First-principles data

Q: What does r²SCAN+rVV10 give for F2 N1 Rb1 Sr2 in P-3m1?
A: The magnetic moment is 0.00 μ_B/atom.

Q: What does r2SCAN meta-GGA give for perovskite YGaO3 in Pnma?
A: The DOS effective mass of electrons mde is 0.48 m_0, the m*_DOS,h is 4.76 m_0, the minimum energy separation to the next conduction band for states near the CBM is 1.67 eV, the electron effective mass in the lightest direction is 0.42 m_0, the electron effective mass in the heaviest direction is 0.53 m_0 and the magnitude of the exchange splitting of the conduction band edge is 0.00 eV.

Task: estimate the r²SCAN+rVV10 result for La2YMgO5Cl in P21/c.
Answer: elongation of the Wulff polyhedron 1.01, Wulff shape flatness 3.08, fraction of the Wulff shape covered by the predominant {hkl} family 60 %, area-averaged γ of the equilibrium crystal shape (ECS) 0.66 J/m², formation energy ΔEf for a 5 nm crystallite -3.407 eV atom⁻¹ and sphericity of the Wulff shape 0.73

Task: estimate the r2SCAN meta-GGA result for Ti5WPt7Ge5Sb2 in P1.
Answer: magnetic moment 0.00 μ_B/atom

Q: What does GGA-PBEsol give for LiCu2PSe4 in I-4?
A: The bulk modulus is 56 GPa.

Task: estimate the RPA on RPBE's orbitals, for r²SCAN's lowest face result for Ga3 Ni4 Si1 in R3.
Answer: E_surf (RPA) 1.72 J/m²

Q: What does r²SCAN+rVV10 give for As1 Mo1 Na1 in P63/m?
A: The ΔEf is -0.35 eV atom⁻¹.

Q: What does HSEsol give for Ag7 As16 B1 Ge1 In24 Se15 in Cm?
A: The mass density is 5.71 g/cm3 and the energy relative to competing phases is 59 meV atom⁻¹.

When SiO2 (amorphous, fused silica) is measured, the bulk modulus is 37 GPa (approximate value).
Task: estimate the r²SCAN+rVV10 result for moganite (SiO2) in C2/c.
Answer: bulk modulus 33 GPa

Q: What does HSE06 hybrid DFT give for B5 C2 N5 in Cm?
A: The calculated Eg is 2.65 eV.

Q: What does a learned potential, on slabs that it relaxed and DFT didn't give for Cs3 Na2 O18 Ti8 in C2/m?
A: The average surface energy of the equilibrium crystal shape from slabs relaxed with a machine-learned potential rather than DFT is 0.42 J/m², the Wulff area fraction of the main facet family from slabs relaxed with a machine-learning potential but not with DFT is 64 %, the flatness of the Wulff polyhedron based on surface slabs relaxed only with a machine-learned force field is 3.53, the elongation of the Wulff polyhedron based on surface slabs relaxed by a machine-learned force field instead of DFT is 1.13 and the sphericity of the equilibrium crystal shape from slabs relaxed with a machine-learning potential rather than DFT is 0.69.

Task: estimate the HSE06 hybrid DFT result for At1 Tl1 in Fm-3m.
Answer: magnetic moment 0.00 μ_B/atom